DFT results

ZB Al₀.₆₇Sc₀.₃₃N:Ca,O (4.17% of cations replaced by Ca, 4.17% of anions by O), relaxed lattice parameters and positions (zero stress), one Al₃₀Sc₁₆Ca₂N₄₆O₂ SQS, no configurational averaging
functional: LDA
remark: not checked against measurements
energy relative to the wurtzite phase: 130.3 meV per formula unit

α-cristobalite SiO₂(101) surface with 4.9 single silanol groups per nm², Mo atom (in Cl3HMo; bonded to H and 3 Cl, and to O of the surface) of the adsorbed product of the step O-MoCl4* + AlHMe2 → O-MoHCl3* + AlMe2Cl (earlier: MoCl5 binds at O-H and loses Cl as HCl), coverage 0.61 × 10¹⁴ cm⁻²
functional: PBEsol ΔSCF on r2SCAN+rVV10 geometries
remark: its lab check passed, but had no case like this; its calibration, in a metal, may not carry over; the product may have lower forms; less sure, as electrons probably drifted into a level that the hole pulls down; about the mean of a spin-split line; functionals disagree widely; less sure for a transition metal in a compound
Mo 3d5/2 BE (vs. E_vac of the adsorbate-free surface, one-point calibration to experiment): 237.44 eV

isolated slab with 5 metal-atom layers built from bulk P21/c ZrO₂ in the (-111) orientation, under +1.5% biaxial strain, clean surfaces
functional: r2SCAN+rVV10
remark: not checked against measurements; the k-mesh can miss a band edge
two-surface average ionization energy (IE): 6.77 eV
electron affinity referenced to the mean vacuum level of the two surfaces: 2.82 eV
theoretical energy band gap (counting any surface states): 3.95 eV

Sb_Mo in the first atomic plane of stepped Mo(321)
functional: rev-vdW-DF2
remark: this method missed its lab check on pure metals
substitution energy of Sb for Mo (Sb referenced to gas-phase SbH₃ minus 3/2 H₂, Mo to solid Mo): -3.90 eV
seg. energy (ref. like site at depth 4.0 Å, negative favors this site): -3.32 eV

reaction Rh(acac)2* + H* → Rh(acac)* + Hacac* on Al/Rh-terminated RhAl(110), Hacac: acetylacetone (enol), acac: acetylacetonate
functional: r2SCAN+rVV10//rev-vdW-DF2
remark: the same calculation in rev-vdW-DF2 missed its lab check; the barrier may be far too high, as the path may not begin at the reactant's lowest pose; only an estimate, as no saddle converged
ΔE‡ from the separately adsorbed reactants: 1.84 eV

neutral V atom interacting with a neutral Zr atom in vacuum, zero of energy at infinitely separated atoms, lowest electronic state obtained
functional: scalar-relativistic ωB97M-V
remark: not checked against measurements
E_int at R = 1.2 Å: 38.77 eV
E_int at R = 1.3 Å: 22.37 eV
E_int at R = 1.4 Å: 12.20 eV
E_int at R = 1.5 Å: 6.105 eV
E_int at R = 1.6 Å: 2.321 eV
E_int at R = 1.8 Å: -0.700 eV

S_O in free-standing monolayer SnO
functional: HSE
remark: not checked against measurements
formation energy when neutral (from α-S and O2 gas): 2.27 eV

HfO₂/SiO₂ doped with La on (001)-oriented Si, O atom (bonded to 2 Si at 1.62 to 1.64 Å with an angle of 141°; 3.0 Å into the amorphous SiO2 from the Si/SiO2 interface at the channel's lower face) in a stack
functional: r2SCAN ΔSCF on HSE06 geometries
remark: atoms' shifts narrowly missed their lab check; one small model of the interface
ΔEB(O 1s) relative to the average inside the amorphous SiO₂ on the upper channel face: -0.05 eV

bare AlN(10-10), band of the rock of CH3 bonded to Al and Si (mixed with the rock of CH3 bonded to Si; skeletal bend at Al bonded to four N; one mode per cell) at the reacting site after the step SiMe3(NMe2) → SiMe3* + NMe2*, simulation cell of 0.9 nm²
functional: r2SCAN+rVV10
remark: the product may have lower forms
relative weight of the specified vibration in the band: 29 %

melt-quenched amorphous InGaZnO₄ (quench rate 270 K/ps), In atom (neighbours O at 2.07, 2.12, 2.16 and 2.28 Å; H at 1.92 Å; nearest metal Ga at 3.11 Å; 1.92 Å from the defect) at an O vacancy holding one H (charge +1; as H on metal; the missing O was bonded to 2 In and 2 Zn; nearest metals In at 1.9 Å, In at 2.4 Å, Zn at 2.8 Å, Zn at 2.8 Å and Zn at 3.0 Å)
functional: LAK on r2SCAN geometries
remark: such values missed their lab check, which had only other elements; a learned potential made the glass
quadrupole coupling constant C_Q of ¹¹⁵In: 244 MHz
asymmetry parameter η of the electric field gradient tensor: 0.38

wurtzite gallium mononitride, interstitial F next to a Ga-site vacancy, charge +1, spin 3/2, about C3v symmetry, nucleus: N with 4 Ga at 1.94 to 1.96 Å, 2.95 Å from the atom with the most spin, mean of 6 alike
functional: r2SCAN on HSE06 geometries
remark: a state with opposed spins is lower; the ground state is unsure
¹⁴N nuclear quadrupole coupling constant: 0.08 MHz
net spin within the atom's Voronoi cell: 0.040 electrons

carborundum [P6₃mc, no. 186], slip by 1/3[1-100] on the (0001) plane, 6H glide set, free electron density ne = 2×10²⁰ /cm³
functional: r²SCAN
remark: not checked against measurements
γus (normal relaxation only): 3082 mJ/m²
u_max/u_slip on the γ-line, with relaxation only perpendicular to the slip plane: 0.5
maximum restoring stress, relaxation along the plane normal only: 55.12 GPa
generalised stacking fault energy at complete slip, with relaxation restricted to the normal direction: -9.4 mJ/m²